Computed values

| formula | case | method | intrinsic atomic orbital charge on the central Si [e] | intrinsic atomic orbital charge on the leaving Si [e] |
|---|---|---|---|---|
| the third transition state in the aqueous cleavage of the Si-Si bond of Si(SiH3)2(OH)-SiH3 (a cluster model of silicon) by F⁻ | 2 further explicit waters, etchant at 1 mol/L, associative path; at this point: H transfer | ωB97M-V/SMD//B3LYP-D4 | 1.11 | -0.09 |